Simulation summary

formula, space group, system, theory, result
hexagonal Ti2AlC, P63/mmc, "nitrogen trapped by the titanium vacancy, N coordination: 2 Al + 2 Ti, one Al relocated (Al site → Ti site)", r²SCAN, d_min(N-Al) 1.95 Å; d_min(N-Ti) 2.05 Å; N–vacancy distance (vacancy on the nearest ideal Al site) 1.67 Å
cubic RuAl, Pm-3m, "substitutional-interstitial Ti-N pair (Ti on the Al site), CsCl-type structure, 108-site supercell, separation 3.41 Å, 2 shared host neighbours, N with 2 Al and 4 Ru neighbours", r²SCAN, d_min(N-Al) 1.82 Å